Simulation summary

Compound & Case & Functional & Remark & Initial-state O 1s binding-energy shift (relative to its element's mean in the defect-free film) [eV] & Initial-state O 1s binding-energy shift (relative to the same atom without the defect) [eV] \\
\hline
a-InGaZnO$_{4}$ at a low density of 4.75 g/cm³ & O atom (bonded to 1 In, 1 Ga and 2 Zn; 3.05 Å from the defect) at an O vacancy (charge 0; the missing O was bonded to 1 In and 2 Ga; nearest metals In at 1.6 Å, Ga at 1.6 Å, Ga at 2.5 Å, Ga at 3.3 Å and Ga at 3.6 Å) & r2SCAN meta-GGA & not checked against measurements; a learned potential made the glass; includes a lasting rearrangement of the glass; with the core hole its sign may differ & 0.02 & -0.51 \\